DFT results

## HfO2 [Pca21], C on O's site, on the O site with 4 Hf neighbours at a mean 2.18 Å, net spin 0 μB at charge +6 and 1 μB at charge +5, in a metastable form at charge +5
r2SCAN results
remark: it has rearranged away from the named sites; one charge is never the lowest (negative U); an unsure charge correction; a lower structure may be missing; from an extrapolated curve; such barriers missed their lab check, and real ones can be far lower
classical capture barrier from the configuration-coordinate curves (electron capture at charge +6): 0.11 eV
Marcus capture barrier (electron capture at charge +6): 0.06 eV
Marcus capture barrier (hole capture at charge +5): 1.21 eV